According to r²SCAN, the Th7Ir3 (10-10) surface (No. 186) (terminated by Th over 2 Th) has a work function Φ of 2.92 eV.